According to r2SCAN, a (0001)-oriented Ti2W5 surface in No. 166 (W termination above W and W) has a work function φ of 4.4 eV.

According to r2SCAN+rVV10, a (20-1)-oriented Y5PTe5 surface in No. 12 (Y termination above 3 Te) has a work function φ of 3.7 eV.

According to r2SCAN, the (001) surface of Ba4Bi3O10 in I4/mmm (ending in O over Ba) has a work function φ of 2.5 eV.

According to r2SCAN, a (010)-oriented La2AgSn2 surface in No. 12 (La2AgSn2 termination above La2AgSn2) has a work function φ of 3.4 eV.

At the r2SCAN level, the (11-20) surface of YNi2Al3 in P6/mmm (ending in half a plane of Al over Al) shows a work function φ of 4.5 eV.

According to r2SCAN, the (100) surface of YCuSb2 in P4/nmm (ending in YCuSb2 over YCuSb2) has a work function φ of 4.2 eV.

According to r2SCAN, a (10-10)-oriented YbHgPb surface in No. 194 (HgPb termination above 2 Yb) has a work function φ of 4.2 eV.

At the r2SCAN level, a (010)-oriented Y3Cu2 surface in No. 65 (Y termination above Y and Cu) shows a work function φ of 2.7 eV.

At the r2SCAN level, the (101) surface of MnFeCo2 in P4/mmm (ending in Co over Mn) shows a work function φ of 4.1 eV.

At the r2SCAN level, the (103) surface of La2Sc2Sn2O in I4/mmm (ending in Sn over La2Sc) shows a work function φ of 3.9 eV.

At the r2SCAN level, a (100)-oriented Sr4Ir6O19 surface in No. 197 (2 O termination above IrO2) shows a work function φ of 5.1 eV.

At the r2SCAN level, a (110)-oriented MoAl12 surface in No. 204 (2 Al termination above 2 Al and 2 Al) shows a work function φ of 4.7 eV.

At the r2SCAN level, a (10-11)-oriented CaCu5-type LaCo5 surface in No. 191 (Co termination above Co and LaCo2) shows a work function φ of 3.9 eV.

At the r2SCAN level, a (10-11)-oriented PbNb3S6 surface in No. 193 (S termination above Nb, S and S) shows a work function φ of 4.4 eV.

According to r2SCAN, a (101)-oriented UCu4Al8 surface in No. 139 (a half-occupied layer of Al termination above UCu2Al2) has a work function φ of 4.0 eV.

According to r2SCAN, a (10-11)-oriented ilmenite AgBiO3 surface (O termination above Bi) has a work function φ of 5.6 eV.